Simulation summary

GaN(0001) with OH on three in four of the top Ga atoms and H₂O on the rest, recoil ejection of Ga(OH) from the surface, Ga(OH) launched as a whole along the outward normal, its Ga having 3 bonds to surface N and lying 2.34 Å below the outermost atom, 1.05 nm² surface cell, T = 0 K | DFT (r2SCAN) | pre-kick mean Ga-N bond length to the surface 1.95 Å | intragroup Ga-O bond length before the kick 1.85 Å | intragroup O-H bond length before the kick 0.97 Å | summed Bader atomic charges of the moiety before the momentum kick 1.02 e | atoms-in-molecules (AIM) charge on the kicked Ga before the impulse 1.68 e | average net atomic charge (Bader) per N atom bonded to it before the recoil is applied -1.60 e